First-principles data

Interstitial Co in Zn4SeS3 in P-43m (an ordered alloy) was studied in r2SCAN, where its nearest-neighbour distance dNN of Co (neighbour: S), charge +2 equals 2.31 Å and its nearest-neighbour distance dNN of Co (neighbour: S), charge 0 equals 2.21 Å.